Compound & Case & Functional & Remark & Internuclear distance of the palladium-hydrogen bond [angstrom] & Pd-Pd bond length (min) [angstrom] & max. Pd-Pd bond distance [angstrom] & Bond length between surface Pd and adsorbate Si [angstrom] \\
\hline
adsorbate-free Pd (111) facet & surface Pd atom (bonded to H and 9 Pd, and to Si of the adsorbate; 0.1 Å above the adsorbate-free surface's top heavy atom; one of 6 alike) beside reacted trisilylamine (split into H6NSi3 (on Pd) and 3 × H (on Pd)), coverage 0.95 × 10¹⁴ cm⁻² & r²SCAN+rVV10 & other products may be lower & 1.84 & 2.74 & 2.82 & 2.30 \\